Computed values

In4Al2PAs5 (P3m1) | r²SCAN | average electron effective mass: 0.07 m₀